Calculated properties

C15 CaNi2 (Fd-3m), (111) surface by DFT (r2SCAN) -> specific surface energy 1.18 J/m²